{"compound": "zinc-blende GaAs", "space_group": "F-43m", "system": "As on Ga's site next to Mg on Ga's site, charge +1, atom: As with 4 As at 2.44 to 2.49 Å, part of the defect", "method": "DFT-r2SCAN", "Bader charge of As (ground state) [e]": 0.07, "change in the Bader charge of As (from the perfect crystal) [e]": 0.74}